DFT results

r2SCAN meta-GGA gives a Ru_i center in baddeleyite-type HfO2 (μ_tot(q = 0) = 0 μB, μ_tot(q = -1) = 1 μB, q = 0 in a metastable atomic configuration) (remark: a lower electronic state was found; one charge is never the lowest (negative U); the host also self-traps holes; such energies were too low in their lab check) a classical (Franck-Condon) emission energy for radiative hole capture at charge -1 of 2.05 eV.

r2SCAN+rVV10 gives the 180° domain wall on (110) in polar orthorhombic (Pca21) Hf0.5Zr0.5O2 (with the tetragonal pattern kept and the polar layers shifted by half a cell, cations ordered in planes that alternate along b) an average bond length of Hf in the domain interior of 2.144 Å, an average bond length of Zr in the domain interior of 2.160 Å, a lav(Hf), domain wall of 2.183 Å, a lav(Zr), domain wall of 2.176 Å, a mean bond length lav of Hf at the top of the barrier to domain-wall motion of 2.166 Å and a mean bond length lav of Zr at the top of the barrier to domain-wall motion of 2.172 Å.

optB88-vdW//rev-vdW-DF2 predicts that the reaction CH2C(C)CH2* + O* → CH2C(C)CH* + OH* on Ru(10-15) (remark: the same calculation in rev-vdW-DF2 missed its lab check) has an Ea relative to separately adsorbed reactants of 2.02 eV.

harmonic transition-state theory on rev-vdW-DF2 gives the reaction Ir(MeCp)(chd)* → Ir(chd)* + (MeCp)* on Ir(111) precovered with 3.7 NH per nm² (1.61 nm² cell, chd: 1,3-cyclohexadiene) (remark: this method missed its lab check on clean surfaces' barriers; the search may have missed a lower arrangement of the layer; any barrier to entering the layer is left out; DFT didn't follow the whole path; may be too fast, as any rise to the separated fragments isn't counted) a log10(reaction probability per collision from the gas) at 300 °C, site blocking by the layer ignored of -5.7.

HISS predicts that Cl on O's site in amorphous In-Zn oxide (In:Zn = 1:3) (Fermi level at the conduction band minimum, against ½Cl2 and ½O2) (remark: a learned potential made the glass; not checked against measurements; some sites trap no further electrons) has a standard deviation of the formation energy over sites, charge state +1 of 0.51 eV.

GGA-PBEsol gives polar orthorhombic (Pca21) ZrO2 with Sc on 3.12% of the cation sites and Ta on 3.12% of the cation sites (stress-free, one quasi-random Zr30ScTaO64 cell) (remark: not checked against measurements) a direction-averaged optical permittivity of 5.54.

CCSD(T)//PBE0-D3(BJ) gives the gas-phase reaction SiCl3OCH(CH3)2 → CH3CHCH2 + SiCl3OH (remark: not checked against measurements) a ΔH_rxn at 298 K of 66.1 kJ/mol.

HSE06 on r2SCAN geometries predicts that a Zn atom (bonded to 4 O; 3.89 Å from the defect) at an O vacancy holding one H (charge -1; as H on metal; the missing O was bonded to 4 Zn; nearest metals Zn at 1.1 Å, Zn at 1.6 Å, Zn at 2.2 Å, Zn at 3.2 Å and Zn at 3.3 Å) in amorphous multicomponent oxide with In, Ga and Zn cations in a mole ratio of 1:1:4 (remark: such values missed their lab check; a learned potential made the glass; metals trap two of the electrons, and in HSE06 such forms are almost never as stable as charge +1; includes a lasting rearrangement of the glass) has a C_Q(⁶⁷Zn) of 35.1 MHz.

transition-state theory on optB88-vdW//r2SCAN+rVV10 predicts that the reaction O-H* + MoCl5 → O-MoCl4* + HCl at a full inhibitor layer of (dimethylamino)trimethylsilane (bound by SiMe3(NMe2) + H* → SiC3H9* + C2H7N; 2.7 per nm²), less one molecule per cell, on amorphous Al2O3 with 7.2 OH per nm² (1.11 nm² cell, gas at 10 Pa) (remark: not checked against measurements; one patch of a glass that a learned potential made; the slab has a lower form; with estimated vibrations) has an activation energy for reaction out of the adsorbed state from the Arrhenius equation at 400 °C of 0.05 eV, a log10(k/s⁻¹) from the adsorbed state at 400 °C of 12.8, a log10 of the back-reaction rate constant in s⁻¹ at 400 °C of 11.8 and a log10 of the reactive sticking coefficient at 400 °C of 0.0.

r2SCAN+rVV10//rev-vdW-DF2 predicts that the conversion of adsorbed AlH(CH3)2 and adsorbed CoCl2 into adsorbed AlH(CH3)2Cl and adsorbed CoCl on Al/Co-terminated CoAl(110) (remark: the same calculation in rev-vdW-DF2 missed its lab check; the energy of spin polarization is rev-vdW-DF2's; the program warned about an electronic state; close to its periodic image, so may depend on the cell's size; may be too high, as its change with spin is borrowed; only an estimate, as no saddle converged; the slab's lower magnetic state isn't used; further bonds break past the saddle) has an Ea relative to separately adsorbed reactants of 0.29 eV.

DD-RSH-CAM predicts that an In_Si center in beta-Si3N4 (remark: a lower state may be missing; the carriers may be the host's own; a charge may not be stable; a further charge may be stable; this method missed its lab check) has a lowest charge state that is stable of -3 e.

DD-RSH-CAM predicts that Hf on Al's site in MgAl2O4 spinel in Fd-3m (remark: a charge may not be stable; a lower state may be missing; a further charge may be stable; this method missed its lab check) has a lowest charge state that is stable of -2 e.